[r2SCAN meta-GGA] Sr2Mg3AlSn4 in P-4m2: real part of the dielectric function at 633 nm = 12, ε_2 at 633 nm = 20
[r2SCAN meta-GGA] V2W7 in P-3m1: real part of the dielectric function at 633 nm = -0.92, ε_2 at 633 nm = 24
[r2SCAN meta-GGA] MgAl3Ge3 in R-3: real part of the dielectric function at 633 nm = 14, ε_2 at 633 nm = 6.6
[r2SCAN meta-GGA] Cu2Au4ZnIn in R-3m: real part of the dielectric function at 633 nm = -12, ε_2 at 633 nm = 4.3
[r2SCAN+rVV10] Sr4GaSb4 in P42/nmc: real part of the dielectric function at 633 nm = 9.2, ε_2 at 633 nm = 4.1
[r2SCAN meta-GGA] La3Cu11 in Immm: real part of the dielectric function at 633 nm = -8.2, ε_2 at 633 nm = 15
[r2SCAN meta-GGA] Ba4AgIn2 in I4/mmm: real part of the dielectric function at 633 nm = -3.7, ε_2 at 633 nm = 8.7
[r2SCAN+rVV10] K2Hg2Br5 in C2/m: real part of the dielectric function at 633 nm = 0.92, ε_2 at 633 nm = 0.07
[r2SCAN+rVV10] PaOBr2 in R3m: real part of the dielectric function at 633 nm = 3.8, ε_2 at 633 nm = 0.04
[r2SCAN meta-GGA] SrNiGe in Pnma: real part of the dielectric function at 633 nm = -1.4, ε_2 at 633 nm = 11
[r2SCAN meta-GGA] ScRuIrSi in F-43m: real part of the dielectric function at 633 nm = 16, ε_2 at 633 nm = 24
[r2SCAN meta-GGA] MgPd12Ga3 in P4/mmm: real part of the dielectric function at 633 nm = -2.4, ε_2 at 633 nm = 28
[r2SCAN meta-GGA] Sm3GaC in Pm-3m: real part of the dielectric function at 633 nm = 7.7, ε_2 at 633 nm = 21
[r2SCAN meta-GGA] MgNi6Sn6 in P6/mmm: real part of the dielectric function at 633 nm = 0.38, ε_2 at 633 nm = 19
[r2SCAN meta-GGA] Sr4ZnIn3 in P4/mmm: real part of the dielectric function at 633 nm = -7.2, ε_2 at 633 nm = 12
[r2SCAN+rVV10] BaBi3 in Cmcm: real part of the dielectric function at 633 nm = -6.0, ε_2 at 633 nm = 8.2